Crystal	Space group	Method	Remark	Formation energy from the elements [eV/atom]	lab value
Hg7S2Se5	R3m	PBE+D3(BJ)	doubtful: it includes the strain energy of another functional's geometry	-0.15	-
Pb4Sn3Se7	R-3m	LDA	-	-0.49	-
ScGe2TaO8	I-4	LDA	doubtful: it includes the strain energy of another functional's geometry	-2.90	-
beta-BiAsO4	-	MACE-MPA-0 (machine-learned potential)	-	-1.47	BiAsO4 (phase not stated): formation enthalpy = -795.21 kJ/mol (298.15 K)
GaBP2	P-4m2	GGA-PBEsol	-	-0.20	-
NiIn4	I4/mmm	GGA-PBE	-	0.01	-
CoPd3Ge2Si2	Pm	PET-OMat-S (machine-learned potential)	-	-0.43	-
WTi3O8	Cmmm	RPBE	-	-2.62	-
TaSbS5	I4mm	GGA-PBE	-	-0.04	-
ZrSn3S4Se4	P3m1	PBE+D3(BJ)	-	-0.70	-
LiSbS2	P-3m1	PW91	doubtful: it includes the strain energy of another functional's geometry	-0.64	-
TaOTe	Pmn21	GGA-PBE	doubtful: it includes the strain energy of another functional's geometry	-1.14	-